With PET-MAD-S 1.6+D3(BJ) (machine-learned potential), we obtain for trigonal ordered MoSe$_{1.25}$Te$_{0.75}$ (P3m1) a formation energy per atom of -0.6 eV atom⁻¹.
With PBEsol, we obtain for Heusler Co$_2$MoGe (remark: doubtful) a volume of 12 Å³/atom.
With SevenNet-0+D3(BJ) (machine-learned potential), we obtain for monoclinic ordered Sn$_{0.25}$Si$_{0.75}$O$_2$ (C2) a volume of 15 Å³/atom.
Calculations on SnBi (I-4m2) (+1.2% biaxial strain in the (100) plane) with r2SCAN (remark: without LO-TO splitting) yield a highest phonon wavenumber at q = 0 (without LO–TO splitting) of 85 cm^-1.